1. β-Si₃N₄(0001) surface terminated with 6.0 NH₂ and 6.0 NH per nm², band of the antisymmetric deformation of CH3 bonded to Si (4 modes per cell) at the reacting site after the step N-H* + SiMe2(NMe2)2 → N-SiMe2(NMe2)* + HNMe2, 1.5 nm² cell: PBEsol (remark: such values missed their lab check in r2SCAN+rVV10; the product may have lower forms) ω_harm (intensity-weighted mean) 1386 cm⁻¹
2. otherwise H-covered Si(110), band of the symmetric Ge-H stretch of GeH3 bonded to Si (one mode per cell) at the reacting site after the step GeH4(g) → GeH3* + H* (at two bonded surface atoms (bare Si and bare Si)), 1.3 nm² cell: rev-vdW-DF2 (remark: the product may have lower forms) harm. freq. 2032 cm⁻¹